Simulation summary

We ran r²SCAN+U on MnO8P2Sn (space group P21/m) and found that its magnetic moment is 0.00 Bohr magnetons per atom.
When BaMo2O12Ra4Th (space group P-1) is calculated with hybrid DFT (HSE06), the mean atomic volume is 16.8 Å³ per atom.
When BaMoO6Sn (space group P21/m) is calculated with DFT (r2SCAN), the magnetic moment is 0.00 Bohr magnetons per atom.
We ran DFT (r2SCAN) on Co3Si (space group I-4) and found that its mean atomic volume is 10.9 Å³ per atom.
We ran r²SCAN+U on F6Mn2Pb (space group Pmn21) and found that its calculated density is 5.10 g/cm3 and its energy above the convex hull of competing phases is 53 meV/atom.
When BiCuO4Ti (space group Pca21) is calculated with r²SCAN+rVV10, the enthalpy of formation is -1.99 eV atom⁻¹.
When BaS6Sb2Sn (space group P63/mmc) is calculated with DFT (r2SCAN), the magnetic moment is 0.00 Bohr magnetons per atom.
When Al3Ge2Sr (space group P2/m) is calculated with DFT (r2SCAN), the mean atomic volume is 22.2 Å³ per atom.